{"formula": "Al₂Ti", "sg": "Cmmm, orthorhombic", "xc": "PBE", "shear modulus [GPa]": 80.9, "Young's modulus of elasticity [GPa]": 195}
{"formula": "InSbF6", "sg": "R-3", "xc": "r2SCAN+rVV10", "mass density [g/cm^3]": 4.76, "formation energy with respect to competing phases [meV/atom]": 250, "crystal binding energy relative to isolated atoms [eV atom⁻¹]": 3.77}
{"formula": "L21 InMnNi₂", "xc": "PBE", "mass density [g/cm^3]": 8.57, "formation energy with respect to competing phases [meV/atom]": 97, "crystal binding energy relative to isolated atoms [eV atom⁻¹]": 4.01, "density of states at the Fermi level [per eV per atom]": 0.68}
{"formula": "CoRbF₄", "sg": "P4/mbm, tetragonal", "xc": "r2SCAN+U", "volume per atom [A^3/atom]": 15}
{"formula": "ZrCoI₅Br", "sg": "C2/m, monoclinic", "xc": "r2SCAN+U", "computed E_gap [eV]": 1.5}
{"formula": "Ag3F8", "sg": "P-1", "xc": "r²SCAN", "mass density [g/cm^3]": 4.74, "crystal binding energy relative to isolated atoms [eV atom⁻¹]": 2.63}
{"formula": "SnRhMnMg", "sg": "I4̄m2, tetragonal", "xc": "r²SCAN", "mass density [g/cm^3]": 7.53, "crystal binding energy relative to isolated atoms [eV atom⁻¹]": 3.77, "density of states at the Fermi level [per eV per atom]": 0.241}
{"formula": "Be₂Pt₃Te₂", "sg": "R3̄m, rhombohedral", "xc": "rev-vdW-DF2", "net magnetization [Bohr magnetons per atom]": 0.0}